First-principles data

[r2SCAN+rVV10] MgIn2F4 [P42/mbc]: net moment = 0.00 μB/atom